Simulation summary

H-elimination step cyclo[CCHCH(O)CHCHCH]* → cyclo[CCCH(O)CHCHCH]* + H* on an Mo(321) slab by harmonic transition-state theory on r2SCAN+rVV10//rev-vdW-DF2 (remark: the same calculation in rev-vdW-DF2 missed its lab check on barriers) => 200 °C forward rate constant, log10(k/s⁻¹) 12.3, 300 °C forward rate constant, log10(k/s⁻¹) 12.5, 400 °C forward rate constant, log10(k/s⁻¹) 12.7, log10 of the reverse rate constant in s⁻¹ at 300 °C, per site at unit coverages 2.7
the gas-phase ligand exchange ZrF4 + SiH2Cl2 → ZrClF3 + SiH2ClF by transition-state theory with Eckart tunneling on ωB97M-V//ωB97X-D3(BJ) (remark: not checked against measurements) => log10 k at 100 °C (high-pressure limit, k in cm³ molecule⁻¹ s⁻¹) -18.7, log10 k at 200 °C (high-pressure limit, k in cm³ molecule⁻¹ s⁻¹) -17.7, log10 k at 300 °C (high-pressure limit, k in cm³ molecule⁻¹ s⁻¹) -17.1, log10 k at 400 °C (high-pressure limit, k in cm³ molecule⁻¹ s⁻¹) -16.6
SiI3N(C(CH3)(NCH3))(CH3) adsorbed on the Si-terminated (111) surface of CoSi2 by optB88-vdW//rev-vdW-DF2 (remark: the same calculation in rev-vdW-DF2 missed its lab check; a lower, chelated state may have been missed) => surface binding energy of the adsorbate, Eb (negative if bound) -0.86 eV, formation energy relative to CH4(g), NH3(g), SiH4(g), HI(g) and H2(g) 0.84 eV
pair of neutral Ta and Pt atoms in vacuum, lowest electronic state found, relative to the separate atoms by scalar-relativistic Hartree-Fock (remark: not checked against measurements; lacks spin-orbit coupling, which matters here) => two-body interaction energy at 1.8 Å separation 4.447 eV, two-body interaction energy at 2 Å separation 0.499 eV
H/Ge(100)-(2×1) with H-Ge-Ge-H dimers, etch step (*Ge)GeF3 + HCl(g) → *GeH + GeClF3(g) (HCl breaking the last Ge-Ge back bond; once the site has reacted with 2 HF), 1.28 nm² cell by r2SCAN+rVV10 => ΔZPE_ads (before reaction) 0.04 eV
polar orthorhombic (Pca21) ZrO2 with Y on 6.25% of the cation sites, compensating vacancies on 1.56% of the O sites and uncompensated vacancies on 1.56% of the O sites, stress-free, one quasi-random Zr30Y2O62 cell, single domain, axis 1 the long one and 3 along the polarization as counted from fluorite by HSE06 hybrid DFT (remark: not checked against measurements) => 33 component of the piezoelectric stress tensor e -1.22 C/m2, 31 component of the piezoelectric stress tensor e -1.22 C/m2, 32 component of the piezoelectric stress tensor e -1.42 C/m2, 15 component of the piezoelectric stress tensor e -0.17 C/m2, 24 component of the piezoelectric stress tensor e 0.67 C/m2
unsupported (101) nanosheet comprising 5 cationic layers of m-HfO2 (P21/c), bare by r2SCAN+rVV10 (remark: not checked against measurements) => eff. coordination no., cation layer 1 from the higher-vacuum-level side 4.8, eff. coordination no., cation layer 2 from the higher-vacuum-level side 5.3, eff. coordination no., cation layer 3 from the higher-vacuum-level side 6.6, eff. coordination no., cation layer 4 from the higher-vacuum-level side 5.8, eff. coordination no., cation layer 5 from the higher-vacuum-level side 4.8
a 6-atom Ag cluster on monolayer MoS2, lowest form found, unreacted with the surface by DFT (PBEsol) (remark: the same calculation in r2SCAN+rVV10 missed its lab check) => per-atom dissociation energy of the supported cluster into isolated adatoms 1.12 eV, adatom detachment energy (one atom, final state an isolated adatom) 1.96 eV, energy per metal atom referenced to the bulk phase of the metal 1.14 eV, average energy per atom needed to remove all atoms of the cluster from the surface to vacuum as free atoms 1.94 eV, energy required to break up into separate 4- and 2-atom clusters on the surface 2.16 eV, energy required to break up into separate 3- and 3-atom clusters on the surface 2.31 eV
third transition state in the aqueous oxidation of the Si-Si bond of SiF3-SiH3 (a cluster model of silicon) by HO2⁻, 3 further explicit waters, etchant at 1 mol/L, multistep oxidation; at this point: Si-O forms and 3 H transfers by ωB97M-V/SMD//B3LYP-D4 => bond order (Wiberg) of the Si–Si linkage to the departing fragment 0.79, q_IAO(central Si) 1.63 e, IAO-derived partial atomic charge on the Si being displaced 0.19 e, bond order (Wiberg) of the nascent Si–O bond 0.45
NiSi2 (nickel disilicide), close-packed step with a triangular microfacet (type B) between (111) terraces, fluorite structure, unreconstructed, terrace ending in a whole Si-Ni-Si layer, one layer high, from the vicinal (553) surface with terraces 14.3 Å wide, second lowest-energy edge termination in PBEsol at midway chemical potentials, whose least coordinated atom is Ni with 4 neighbours, with 1 fewer Si atom per period than the crystal and its terraces would have, for the Si atom with 7 neighbours within 2.80 Å by DFT (PBEsol) => outward relaxation perpendicular to the vicinal surface relative to the bulk-terminated position 0.07 Å, mean signed deviation of bond lengths from their bulk values -0.4 %
the aqueous reaction H3PO4 + Si(OH)2(OSiH3)2 → H2O + Si(OH)(OSiH3)2(OP(O)(OH)2), undissociated molecules at 1 mol/L in pure water, no explicit solvent by DLPNO-CCSD(T)/CBS//B3LYP-D4 plus ωB97M-V/SMD solvation (remark: checked against only a few measurements) => Gibbs free energy of reaction at 25 °C 3.9 kJ mol⁻¹
gas-phase reaction [Al(OEt)3]2 → 2 Al(OEt)3 by a collision-limit estimate on ωB97M-V//PBE0-D3(BJ) (remark: not checked against measurements) => log10 of the upper limit to the high-pressure-limit rate constant (s⁻¹) at 200 °C -10.1, log10 of the upper limit to the high-pressure-limit rate constant (s⁻¹) at 300 °C -4.7, log10 of the upper limit to the high-pressure-limit rate constant (s⁻¹) at 400 °C -0.9
NbSi2 (niobium disilicide) (P6222), Nb vacancy (VNb) by r2SCAN meta-GGA => relaxation volume in a 243-site supercell -4.7 Å3, minimum distance between the vacant lattice site and Si 2.48 Å
reaction Ir(CH2CHCHCH2)(Cp)* → Ir(cyclo[CCHCHCHCH])(CH2CHCHCH2)* + H* on Ir(111) by harmonic transition-state theory on RPBE//rev-vdW-DF2 => log10 of the reverse rate constant in s⁻¹ at 300 °C, per site at unit coverages -6.2, log₁₀ of the surface reaction probability per collision from the gas phase at 300 °C -12.1
H interstitial in 1:1:2 (In:Ga:Zn) amorphous In-Ga-Zn oxide, 162-atom sample no. 2 by r2SCAN meta-GGA (remark: a learned potential made the glass; not checked against measurements; the RPA puts such levels lower in energy) => +1/-1 charge-state transition level measured downward from the CBM (each charge at its preferred site, non-hydride configurations excluded at -1) -0.72 eV, trap depth below EC of the (+1/-1) level, with the energetically preferred site taken for each charge -0.30 eV
rhombohedral perovskite lanthanum aluminum oxide, Na in an interstitial position (Na_i) by HSE06 hybrid DFT (remark: this charge state isn't settled) => r_min(Na–O), charge state q = +1 2.03 Å, r_min(Na–O), charge state q = 0 2.03 Å
GeHfNi (Pnma), r2SCAN structure, axes b < a < c by r2SCAN + Boltzmann transport with a constant mean free path (remark: this method missed its lab check; the bands' parts of the mean Hall coefficient nearly cancel, so unequal scattering could change even its sign; so anisotropic that a polycrystal's value can lie far from the mean) => ordinary Hall coefficient R0 at 295 K in a weak field parallel to a (negative for electron-like carriers) -157 ×10⁻¹⁰ m³/C, ordinary low-field Hall coefficient RH for B ∥ b at 295 K (negative for electrons) 3.21 ×10⁻¹⁰ m³/C, low-field ordinary Hall coeff. (295 K, B ∥ c, n-type negative) 102 ×10⁻¹⁰ m³/C, orientationally averaged weak-field ordinary Hall coefficient at 295 K -17.4 ×10⁻¹⁰ m³/C
gaseous AsI2, name: arsenic diiodide by r2SCAN-D4//ωB97X-D3(BJ) (remark: not checked against measurements) => vertical IP 8.00 eV, adiabatic ionization energy 8.02 eV
Rh(111) (clean surface), surface Rh atom (bonded to 9 Rh, and to N of the adsorbate; 0.1 Å above the adsorbate-free surface's top heavy atom) beside intact adsorbed NH3, coverage 1.01 per nm² by r2SCAN on r2SCAN+rVV10 geometries => ground-state QTAIM charge of Rh 0.11 e, final-state Bader charge of Rh, including the core-hole charge -0.01 e
W (wolfram) (Pm-3n), F in an interstitial position (F_i), most stable site, F next to 5 W, F taken from HF with release of H2 by r2SCAN meta-GGA (remark: not checked against measurements) => solution energy without ZPE correction 4.84 eV, dissolution energy including zero-point vibrational energy 4.80 eV
reaction ZrF2(OH)(g) → ZrF(OH)(g) + F(g) by CCSD(T)//ωB97X-D3(BJ) (remark: not checked against measurements; a ground state's spin is unsure) => bond strength (BDE, 0 K) 6.99 eV
hydroxylated wurtzite ZnO(0001) with a bridging OH density of 5.6 × 10¹⁴ cm⁻², surface Zn atom (bonded to 3 O, and to Cl of the adsorbate; 1.3 Å below the adsorbate-free surface's top heavy atom; one of 2 alike) beside the adsorbed product of the step O-H* + HfCl4 → O-HfCl3* + HCl, coverage 0.92 per nm² by HSE06 ΔSCF on r2SCAN+rVV10 geometries (remark: its lab check passed, but had no case like this; the slab has an unscreened polarization field; the slab's own field lowers the top's lines by roughly 0.2 eV against the substrate's; its calibration, in a metal, may not carry over; the product may have lower forms) => Zn 2p3/2 XPS binding energy referred to the vacuum level of the surface before adsorption and calibrated to a single measured peak 1024.41 eV
gas-phase dissociative electron attachment e⁻ + AsHMe2 → AsHMe⁻ + CH3 by CCSD(T)//ωB97X-D3(BJ) (remark: not checked against measurements) => thermodynamic threshold (T = 0 K) 1.75 eV
NH2N* decomposition to NH2* + N* on the mixed N–Ti termination of TiN(100) by harmonic transition-state theory on r2SCAN+rVV10//rev-vdW-DF2 (remark: the same calculation in rev-vdW-DF2 missed its lab check on barriers) => 200 °C forward rate constant, log10(k/s⁻¹) 0.0, 300 °C forward rate constant, log10(k/s⁻¹) 2.3, 400 °C forward rate constant, log10(k/s⁻¹) 3.9, log10 of the reverse rate constant in s⁻¹ at 300 °C, per site at unit coverages -2.6
the aqueous cleavage of the Si-C bond of SiF3-CH3 (a cluster model of a low-k organosilicate) by HF, 6 further explicit waters, etchant at 1 mol/L, associative path by PBE0-D3(BJ)/SMD//B3LYP-D4 (remark: this method missed its lab check) => relative Gibbs energy of the pre-reactive complex (25 °C, separated reactants as zero) 32.8 kJ mol⁻¹, free energy of TS1 (Si–F formation with H transfer) relative to the isolated reactants at 25 °C 46.9 kJ mol⁻¹, G_rel of the 1st intermediate (adduct, T = 25 °C, referenced to separated reactants) 17.4 kJ mol⁻¹, Gibbs free energy of TS2 (Si–O bond formation) relative to the separated reactants at 25 °C 68.1 kJ mol⁻¹, Gibbs free energy change from the separated reactants to the second intermediate, an adduct, at 25 °C 53.8 kJ mol⁻¹, Gibbs energy of the third transition state relative to the separated reactants (Si-C breaks and H transfer, 25 °C) 151.5 kJ/mol
Cr2O3 (01-12) surface, no adsorbates, reaction Cr* + Al(CH3)3(g) → [1 Al in Cr's place]* + Cr(CH3)3(g) at a top Cr atom (originally bonded to 5 O), 1.32 nm² cell by rev-vdW-DF2//r2SCAN+rVV10 (remark: not checked against measurements) => reaction energy of the conversion 0.40 eV
amorphous 2:2:1 indium-gallium-zinc oxide, O atom (bonded to 2 In and 1 Ga; 2.93 Å from the defect) at interstitial H (charge -1; as a hydroxyl; nearest metals Zn at 2.5 Å, In at 2.7 Å, Zn at 2.7 Å, In at 3.0 Å and Ga at 3.1 Å) by r2SCAN meta-GGA (remark: such values missed their lab check; a learned potential made the glass; metals trap two of the electrons, and in HSE06 such forms are almost never as stable as charge +1) => NQCC C_Q for ¹⁷O 5.07 MHz, quadrupole asymmetry parameter η 0.56
alpha-aluminium oxide, complex formed by Mg incorporated on the Al sublattice and H in an interstitial position (Mg_Al–H_i), charge -1, spin 1/2, about C3 symmetry, nucleus: O with 3 Al at 1.82 to 1.91 Å and 1 Mg at 1.99 Å, 2.1 Å from the atom with the most spin, mean of 3 alike by PBEsol on HSE06 geometries (remark: this charge is never the stable one) => Fermi contact hyperfine coupling a_iso of ¹⁷O -30.6 MHz, b(¹⁷O) in A∥ = a + 2b -8.50 MHz, Voronoi atomic spin population ρ 0.049 electrons
an S vacancy near the interface of amorphous SiO2 on monolayer MoS2, 1.5 Å into the monolayer MoS2 from interface 2, at a site bonded to 3 Mo by HSE06+D3(BJ) (remark: one site in one model; the defect moves or rebonds away from this site; not converged with the cell's size; this method missed its lab check) => vertical level above valence band of monolayer MoS2 (charge +1 to 0) 0.42 eV, E_relax after vertical transition (+1 → 0) 0.23 eV, ΔQ (+1/0) 7.3 amu^½ Å
SiBrI3 adsorbed on Si-terminated tetragonal WSi2(112) by RPBE//rev-vdW-DF2 (remark: the same calculation in rev-vdW-DF2 missed its lab check on binding energies; an adsorbate has partly split; some starts fell apart, so it may be short-lived) => harmonic free energy of adsorption at 10 Pa and 200 °C 0.48 eV, harmonic free energy of adsorption at 10 Pa and 300 °C 0.73 eV, harmonic free energy of adsorption at 10 Pa and 400 °C 0.98 eV
the transition state of the gas-phase ligand exchange WCl6 + AlH(CH3)2 → WHCl5 + Al(CH3)2Cl, singlet path by ωB97X-D3(BJ) => imaginary-mode wavenumber (magnitude) 141 cm-1, net Hirshfeld charge on the first reactant moiety 0.25 e
single Hf atom on bicrystalline freestanding monolayer h-BN, 21.8° tilt boundary, 5-7 ring structure with B-B bonds by RPBE on r2SCAN+rVV10 geometries (remark: the same calculation in r2SCAN+rVV10 missed its lab check; an electronic state is unsure) => penetration transition-state energy vs. free atom 1.57 eV, energy at the top of the pass-through path measured from the adatom state on the pristine monolayer 1.69 eV